Compound	Theory	Remark	Result
Mg on 1L 1T-ZrS2 (one adsorbed atom)	r²SCAN+rVV10	may depend on the cell and k-mesh	d(ad–S), shortest, most stable site 2.35 Å; adatom height at the lowest-energy site, relative to the outermost atom of the clean surface 1.05 Å; Bader charge at the most stable site 1.68 e; magnitude of the adatom's Hirshfeld magnetic moment (spin only) at the lowest-energy site 0.01 μB
Al on 1L 1T-PtS2 (one adsorbed atom)	r²SCAN+rVV10	may depend on the cell and k-mesh	adatom–S bond length (shortest) at the lowest-barrier diffusion transition state 2.55 Å; Δz from the clean surface's topmost atom, at the saddle point of the hop with the lowest activation energy 1.91 Å; q_Bader at the saddle point of the easiest hop 0.89 e; magnitude of the Hirshfeld atomic spin population N↑ − N↓ of the adatom at the easiest hop's saddle point 0.10 μB
a single Ir adatom on monolayer WS2	r²SCAN+rVV10	-	adatom–S bond length (shortest) at the lowest-barrier diffusion transition state 2.09 Å; Δz from the clean surface's topmost atom, at the saddle point of the hop with the lowest activation energy 1.77 Å; q_Bader at the saddle point of the easiest hop 0.03 e; magnitude of the Hirshfeld atomic spin population N↑ − N↓ of the adatom at the easiest hop's saddle point 0.91 μB
Rh on 1L 1T-HfS2 (one adsorbed atom)	r²SCAN+rVV10	-	d(ad–S), shortest, most stable site 2.31 Å; adatom height at the lowest-energy site, relative to the outermost atom of the clean surface 0.63 Å; Bader charge at the most stable site 0.06 e; magnitude of the adatom's Hirshfeld magnetic moment (spin only) at the lowest-energy site 0.71 μB